{"formula": "amorphous Ga2O3", "case": "Ga atom (bonded to 4 O; 3.99 Å from the defect) at an O vacancy holding two H (charge +2; as one H on metal and a hydroxyl; the missing O was bonded to 3 Ga; nearest metals Ga at 1.8 Å, Ga at 1.9 Å, Ga at 2.3 Å, Ga at 3.0 Å and Ga at 3.7 Å)", "xc": "r²SCAN", "remark": "not checked against measurements; a learned potential made the glass; without the cell's charged background, about 0.2 eV higher per unit of positive charge; with the core hole its sign may differ", "initial-state Ga 1s binding-energy shift (relative to its element's mean in the defect-free film) [eV]": 0.05, "initial-state Ga 1s binding-energy shift (relative to the same atom without the defect) [eV]": 0.24}